Within DFT-HSE06, a defect pair of Si at the Al position and Hf at the Al position ($\mathrm{Si_{Al}}$–$\mathrm{Hf_{Al}}$) in aluminum nitride (charge +1, spin 1/2, about C1 symmetry, nucleus: Al with 4 N at 1.88 to 1.91 Å, 5.33 Å from the atom with the most spin) (remark: sensitive to the k-mesh; rough, as it's sensitive to the k-mesh; the isotropic part lacks core polarization) is found to have a ²⁷Al Fermi contact coupling A$_{iso}$ of 15.5 MHz and a ²⁷Al anisotropic hyperfine constant b (A∥ = a + 2b) of 0.68 MHz.